Simulation summary

## CaNiAl2 [Cmcm], (010) surface, no spin
DFT (r2SCAN) results
surface energy per unit area: 0.91 J/m^2

## tetragonal Pt$_3$Sn$_5$Ge(105) surface [I-4m2]
DFT (r2SCAN) results
surface energy per unit area: 0.68 J/m^2

## orthorhombic W$_2$TeI$_2$(401) surface [Cmcm]
r²SCAN+rVV10 results
surface energy per unit area: 0.21 J/m^2

## Ba2Ac3AsS4 [I4/mmm], (001) surface
DFT (r2SCAN) results
surface energy per unit area: 0.36 J/m^2

## NbW2B [Cmcm], (101) surface
DFT-PBEsol results
surface energy per unit area: 3.49 J/m^2

## tetragonal BeZnSi$_2$As$_4$(102) surface [I-4]
DFT (r2SCAN) results
surface energy per unit area: 0.91 J/m^2

## tetragonal Ba$_3$Bi$_2$Zn$_2$Sc$_2$O$_5$(105) surface [I4/mmm]
DFT (r2SCAN) results
surface energy per unit area: 0.66 J/m^2

## Sr3AsBr3 [Pm-3m], (310) surface
DFT (r2SCAN) results
surface energy per unit area: 0.44 J/m^2

## rhombohedral CuSc$_2$AsS$_2$(11-20) surface [R3m]
r²SCAN+rVV10 results
surface energy per unit area: 1.11 J/m^2

## orthorhombic La$_4$GeN$_2$(021) surface [Cmcm]
DFT (r2SCAN) results
surface energy per unit area: 0.78 J/m^2

## orthorhombic Sc$_3$Zr$_2$Ni$_5$Sn$_5$(010) surface [Imm2], non-spin-polarized
DFT (r2SCAN) results
surface energy per unit area: 1.50 J/m^2

## LiOH·H2O [C2221], (100) surface
r²SCAN+rVV10 results
surface energy per unit area: 0.42 J/m^2